Calculated properties

* In2GaAlP4 (Cm), in the unit cell of In2GaAlAs4: HSE06 calculated VBM–CBM gap 1.41 eV; vs experimental value: unstrained Al0.25Ga0.25In0.5P (alloy, F-43m): band gap 2.25 eV (disordered alloy, at direct-indirect crossover composition)
* CdZnTe2 (P4/mmm): PBEsol calculated VBM–CBM gap 0.00 eV
* W2SSe3 (P3m1): r2SCAN+rVV10 calculated VBM–CBM gap 1.07 eV
* Pb3ZrTi2O9 (Cmmm): PW91 calculated VBM–CBM gap 2.08 eV
* HfTi3O8 (Cmmm): PBE calculated VBM–CBM gap 1.93 eV
* C-type La2O3, +2.4% (111) biaxial strain: r2SCAN+D3(BJ) calculated VBM–CBM gap 3.87 eV; vs experimental value: La2O3 (C-form, Ia-3): optical gap 5.6 eV (film, onset of strong absorption, UV absorption edge)
* YSc2N3 (Cmcm), under uniaxial strain of -2.25% in the [010] direction: HSE06 calculated VBM–CBM gap 1.54 eV
* Na2GaAlO4 (P-3m1), on the lattice of Cu2GaAlO4: LDA calculated VBM–CBM gap 2.06 eV
* Hf2Mo2CN3 (R-3m): optB88-vdW calculated VBM–CBM gap 0.00 eV
* InAl7N8 (Pm): GLLB-SC calculated VBM–CBM gap 4.18 eV
* Tl3SbS3 (R3m): GW (G₀W₀@PBE) calculated VBM–CBM gap 2.20 eV; vs experimental value: band gap 1.48 eV (direct)
* CsAgPb2Br6 (P4/mmm): r2SCAN calculated VBM–CBM gap 1.29 eV